Formula & System & Method & Remark & Result \\
\hline
α-cristobalite SiO2(101) with 4.9 single silanols per nm² & band of the bend of OH bonded to In and Si (one mode per cell) at the reacting site after the step O-SiMe3* + InMe3 → O-InMe2* + SiMe4 (earlier: SiMe3(NMe2) binds at O-H and loses NMe2 as HNMe2), 1.6 nm² cell & rev-vdW-DF2 & such values missed their lab check in r2SCAN+rVV10; the product may have lower forms & harmonic wavenumber 1071 cm⁻¹ \\
otherwise hydrogen-saturated 2×1 silicon (001) surface & band of the wag of GeH2 bonded to Ge and Si (mixed with the twist of GeH2 bonded to Ge and Si; bend of SiH bonded to three Si; one mode per cell) at the reacting site after the step Ge2H6(g) → Ge2H5* + H* (at the two atoms of one dimer (bare Si and bare Si)), 2.4 nm² surface cell & PBEsol & the product may have lower forms & harmonic wavenumber 585 cm⁻¹ \\
(0001)-oriented β-Si3N4 with 6.0 NH2 and 6.0 NH surface species per nm² & band of the Si-N stretch of NH2 bonded to Si (3 modes per cell) at the reacting site before the step N-H* + SiPh(OMe)3 → N-SiPh(OMe)2* + MeOH, 1.5 nm² surface cell & PBEsol & such values missed their lab check in r2SCAN+rVV10 & harmonic band position averaged over modes with intensities as weights 827 cm⁻¹ \\
Mo(110) (clean) & band of the symmetric C-H stretch of CH2 bonded to C and Ru (mixed with the antisymmetric C-H stretch of CH3 bonded to C; 2 modes per cell) at the reacting site after the step Ru(dmbd)(CO)3 → Ru(dmbd)(CO)2* + CO* (dmbd = 2,3-dimethylbutadiene), 1.1 nm² surface cell & PBEsol & such values missed their lab check in r2SCAN+rVV10; the product may have lower forms & harmonic band position averaged over modes with intensities as weights 3031 cm⁻¹ \\
hydroxylated (-111) face of monoclinic-phase HfO2 with singly coordinated OH at 2.3 nm⁻² and bridging OH at 2.3 nm⁻² & band of the scissor of CH2 bonded to two C (one mode per cell) at the reacting site after the step O-H* + Ru(EtCp)(dmpd) → O-Ru(EtCp)* + Hdmpd (dmpd = 2,4-dimethylpentadienyl), 1.3 nm² surface cell & PBEsol & such values missed their lab check in r2SCAN+rVV10; the product may have lower forms & harmonic wavenumber 1392 cm⁻¹ \\
Ru(0001) (clean) & band of the rock of CH3 bonded to three Ru (the higher in wavenumber of 2 such; one mode per cell) at the reacting site before the step Me* + H* → CH4 (earlier: CH4 dissociates at a bond to H), 1.0 nm² surface cell & r2SCAN+rVV10 & such values missed their lab check in r2SCAN+rVV10 & harmonic wavenumber 534 cm⁻¹; harmonic frequency ω of the deuterated analog (D for H) 405 cm⁻¹ \\